Calculated properties

formula & space group & system & functional & result & measured \\
\hline
La5Ru2Tl & I4/mcm & - & GGA-PBE & computed E$_{g}$ 0.00 eV & - \\
Cs2CoGaO4 & C2 & - & r²SCAN+U & D$_{calc}$ 5.32 g cm⁻³; formation energy with respect to competing phases 27 meV per atom & - \\
imiterite (HgAg$_{2}$S$_{2}$) & - & no spin & r²SCAN & D$_{calc}$ 7.69 g cm⁻³; E$_{coh}$ per atom 2.59 eV/atom & HgAg2S2 (imiterite, P21/c): density = 7.846 g/cm³ (calculated from cell, X-ray) \\
Hg$_{2}$LaKO$_{4}$ & C2/m & - & r²SCAN & elastic shear modulus 13 GPa; elastic modulus 35 GPa & - \\
Bi$_{2}$PoS$_{2}$ & P2$_{1}$/c & - & r²SCAN+rVV10 & ΔE$_{f}$ -0.26 eV/atom & - \\
PdNi$_{2}$Se$_{3}$ & P6$_{3}$/mcm & - & r²SCAN linear response & Curie-Weiss temperature from linear response -436 K & - \\
K3As2Br9 & P-3m1 & - & r²SCAN+rVV10 & ΔE$_{f}$ -1.13 eV/atom & - \\
ReZrSi & P-62m & - & r²SCAN & computed E$_{g}$ 0.00 eV & - \\
Cr$_{2}$KF$_{6}$ & I-4m2 & - & r²SCAN+U & D$_{calc}$ 3.33 g cm⁻³; formation energy with respect to competing phases 19 meV per atom & - \\
ordered Na$_{0.875}$Li$_{0.125}$ & Pm-3 & - & r²SCAN & atomic volume 35.8 Å3/atom & - \\
TlBa2SbO6 & Fm-3m & - & GGA-PBE & magnetization M 0.00 μ_B/atom & - \\
SnRbF$_{3}$ & P6$_{3}$mc & - & GGA-PBEsol & ΔE$_{f}$ -2.43 eV/atom & - \\